- MgO in Fm-3m, No. 225, titanium–vacancy defect pair (Ti_Mg–Va_O), in its lowest form at each charge: DD-r2SCAN (remark: not checked against measurements) relaxation volume (charge 0) 4.7 Å³
- an O vacancy holding one H in amorphous SnO2, mean over sites, Fermi level at the conduction band minimum, against ½O2 and ½H2: HISS (remark: a learned potential made the glass; not checked against measurements) formation energy (charge +1) 3.04 eV
- ferroelectric orthorhombic HfO2, fluorine–zirconium defect pair (F_O–Zr_Hf), charge 0, spin 1/2, on the O site with 3 Hf at a mean 2.10 Å, about C1 symmetry, nucleus: O with 2 Hf at 2.01 to 2.09 Å and 1 Zr at 2.20 Å, 2.2 Å from the atom with the most spin: PBEsol on HSE06 geometries (remark: the electron may be partly the host's own) isotropic ¹⁷O hyperfine coupling a -3.87 MHz, axial ¹⁷O hyperfine coupling b (A∥ = a + 2b) -4.18 MHz, quadrupole coupling eQVzz/h of ¹⁷O 1.57 MHz, net spin on the atom (in its Voronoi cell) 0.056 electrons
- monoclinic ZrO2 in P2_1/c, No. 14, tellurium replacing oxygen (Te_O), charge -1, spin 1/2, on the O site with 3 Zr at a mean 2.09 Å, about C1 symmetry, nucleus: Zr with 7 O at 2.04 to 2.30 Å, 3.07 Å from the atom with the most spin: r2SCAN on HSE06 geometries (remark: hardly checked against measurements for such a metal; the orbital term is left out, and may be large; the isotropic part lacks core polarization; in a test radical the isotropic part was over 25% off the all-electron value) axial ⁹¹Zr hyperfine coupling b (A∥ = a + 2b) -6.11 MHz